DFT results

compound & system & theory & remark & zero-point correction to the co-adsorption energy of both molecules before reaction [eV] \\
\hline
α-cristobalite SiO2(101) with 4.9 Q3 silanols per nm² & etch step (*NH)3SiF + HF(g) + NH3(g) → (*NH)2SiF2 + *NH2 + NH3(g) (HF breaking the Si-N back bond, with NH3 as the proton's relay; NH in place of three of the site's O neighbours), 1.63 nm^2 surface supercell & r2SCAN+rVV10 & a proton is already shared or passed in the adsorbed state & 0.22 \\